Calculations on SrLaCoCuGe2N2 (Pmm2, orthorhombic) with PBEsol yield an elastic shear modulus of 52 GPa and a Young's modulus of 137 GPa.
With a learned potential, on slabs that it relaxed and DFT didn't, we obtain for MgIn2SnSb4 (I-42m, tetragonal) a ⟨γ⟩_Wulff (MLIP-relaxed slabs, not DFT-relaxed) of 0.64 J/m^2, an area fraction of the dominant facet family in the Wulff shape (MLIP-relaxed slabs, no DFT relaxation) of 49 %, a flatness of the Wulff construction from slabs optimized with a machine-learned interatomic potential and not with DFT of 1.02, an elongation of the Wulff construction from slabs optimized with a machine learning interatomic potential but not with DFT of 1 and an ECS sphericity from MLFF-relaxed slabs without DFT relaxation of 0.94.
Calculations on Pd6PtAu2Cd9 (Cmmm, orthorhombic) with r2SCAN yield a magnetic moment of 0.0 μB per atom.
With r2SCAN, we obtain for Ba3Ga3Ge2NbO14 (P321) an elastic shear modulus of 45 GPa and a Young's modulus of 116 GPa.